Relaxed structures from a DFT study of a free-standing 1.24 nm thick (111) film of TiSi2 (Fddd); with a the shortest axis and c the longest, 20 atomic layers, both faces Si-terminated and cut 0.28 Å above the next Si layer, with 4.4 F atoms/nm² adsorbed in an ordered layer on the top face

They can include metastable forms, forms that only their symmetry keeps from distorting, and reference structures, such as a clean host or a free molecule. Many lattices were held, and may come from another functional.

A film (1 F, 14 Si and 6 Ti atoms), relaxed in PBEsol:
21
Lattice="4.7607 0 0 1.2005 4.7371 0 0 0 26.4" pbc="T T F"
Si 3.156 3.592 7.399
Si 3.501 1.227 7.727
Si 1.11 3.329 8.679
Ti 1.131 0.804 8.891
Ti 3.561 2.736 9.897
Si 3.543 0.231 10.147
Si 1.191 2.135 11.084
Si 2.313 4.371 11.365
Si 3.497 1.543 12.313
Ti 4.7 3.751 12.608
Ti 1.139 0.944 13.555
Si 2.337 3.162 13.854
Si 3.533 0.324 14.788
Si 4.624 2.556 15.048
Si 2.3 4.447 16.041
Ti 2.239 1.94 16.276
Ti 4.747 3.899 17.191
Si 4.617 1.426 17.523
Si 2.789 3.079 18.523
Si 2.729 0.76 18.985
F 2.26 0.55 20.528

A film (1 F, 14 Si and 6 Ti atoms), relaxed in PBEsol:
21
Lattice="4.7607 0 0 1.2005 4.7371 0 0 0 26.4" pbc="T T F"
Si 3.212 3.571 7.519
Si 3.56 1.207 7.849
Si 1.168 3.319 8.794
Ti 1.193 0.793 9.017
Ti 3.626 2.726 10.015
Si 3.608 0.218 10.271
Si 1.256 2.127 11.207
Si 2.38 4.364 11.487
Si 3.563 1.543 12.431
Ti 4.773 3.751 12.738
Ti 1.202 0.943 13.665
Si 2.41 3.154 13.982
Si 3.597 0.341 14.922
Si 4.718 2.555 15.163
Si 2.384 4.453 16.159
Ti 2.333 1.962 16.46
Ti 4.785 3.857 17.317
Si 4.793 1.349 17.546
Si 2.754 3.169 18.722
Si 2.957 0.834 18.965
F 1.944 3.728 20.03

A film (1 F, 14 Si and 6 Ti atoms), relaxed in PBEsol:
21
Lattice="4.7607 0 0 1.2005 4.7371 0 0 0 26.4" pbc="T T F"
Si 3.238 3.566 7.508
Si 3.577 1.196 7.832
Si 1.182 3.303 8.777
Ti 1.207 0.778 8.999
Ti 3.639 2.701 10.003
Si 3.617 0.196 10.255
Si 1.272 2.105 11.194
Si 2.398 4.34 11.468
Si 3.598 1.504 12.404
Ti 4.794 3.723 12.734
Ti 1.215 0.908 13.646
Si 2.44 3.101 13.937
Si 3.614 0.317 14.908
Si 4.768 2.542 15.188
Si 2.375 4.445 15.972
Ti 2.406 1.933 16.485
Ti 4.782 3.854 17.353
Si 4.868 1.276 17.763
Si 2.412 3.694 18.35
Si 2.502 0.911 18.945
F 4.789 2.383 19.142

A film (1 F, 14 Si and 6 Ti atoms), relaxed in PBEsol:
21
Lattice="4.7607 0 0 1.2005 4.7371 0 0 0 26.4" pbc="T T F"
Si 3.209 3.582 7.51
Si 3.547 1.217 7.827
Si 1.142 3.313 8.766
Ti 1.17 0.787 9.003
Ti 3.591 2.719 10.005
Si 3.578 0.209 10.248
Si 1.22 2.126 11.193
Si 2.351 4.359 11.474
Si 3.538 1.521 12.409
Ti 4.738 3.739 12.736
Ti 1.155 0.928 13.652
Si 2.378 3.131 13.944
Si 3.545 0.331 14.92
Si 4.697 2.56 15.177
Si 2.296 4.5 16.04
Ti 2.326 1.986 16.499
Ti 4.731 3.851 17.334
Si 4.747 1.326 17.667
Si 2.342 3.636 18.391
Si 2.484 0.9 18.772
F 2.531 1.27 20.35

A film (1 F, 14 Si and 6 Ti atoms), relaxed in r2SCAN:
21
Lattice="4.7607 0 0 1.2005 4.7371 0 0 0 26.4" pbc="T T F"
Si 3.095 3.53 7.461
Si 3.572 1.243 7.776
Si 1.135 3.324 8.809
Ti 1.177 0.793 8.965
Ti 3.584 2.731 9.985
Si 3.567 0.224 10.211
Si 1.223 2.118 11.186
Si 2.337 4.358 11.461
Si 3.524 1.524 12.396
Ti 4.74 3.738 12.733
Ti 1.153 0.924 13.648
Si 2.396 3.124 13.954
Si 3.558 0.32 14.933
Si 4.697 2.552 15.185
Si 2.289 4.508 16.049
Ti 2.344 1.989 16.53
Ti 4.74 3.836 17.346
Si 4.775 1.304 17.719
Si 2.355 3.675 18.404
Si 2.495 0.898 18.802
F 2.562 1.275 20.365

A film (1 F, 14 Si and 6 Ti atoms), relaxed in PBEsol:
21
Lattice="4.7607 0 0 1.2005 4.7371 0 0 0 26.4" pbc="T T F"
Si 3.145 3.56 7.469
Si 3.491 1.196 7.796
Si 1.101 3.302 8.744
Ti 1.121 0.777 8.965
Ti 3.555 2.709 9.964
Si 3.535 0.202 10.217
Si 1.184 2.108 11.155
Si 2.306 4.345 11.433
Si 3.49 1.522 12.378
Ti 4.697 3.73 12.684
Ti 1.127 0.922 13.612
Si 2.332 3.132 13.925
Si 3.52 0.317 14.868
Si 4.639 2.532 15.11
Si 2.302 4.43 16.104
Ti 2.25 1.94 16.4
Ti 4.7 3.834 17.266
Si 4.708 1.325 17.491
Si 2.652 3.156 18.656
Si 2.858 0.822 18.903
F 1.814 3.708 19.949

A film (1 F, 14 Si and 6 Ti atoms), relaxed in r2SCAN:
21
Lattice="4.7607 0 0 1.2005 4.7371 0 0 0 26.4" pbc="T T F"
Si 3.021 3.496 7.416
Si 3.514 1.215 7.746
Si 1.082 3.314 8.777
Ti 1.127 0.784 8.924
Ti 3.538 2.727 9.943
Si 3.524 0.221 10.177
Si 1.181 2.11 11.144
Si 2.287 4.355 11.418
Si 3.466 1.535 12.364
Ti 4.694 3.739 12.678
Ti 1.117 0.929 13.608
Si 2.345 3.135 13.936
Si 3.527 0.323 14.877
Si 4.631 2.54 15.116
Si 2.289 4.437 16.12
Ti 2.262 1.941 16.426
Ti 4.7 3.844 17.275
Si 4.715 1.334 17.496
Si 2.715 3.098 18.723
Si 2.945 0.804 18.965
F 1.848 3.689 19.962
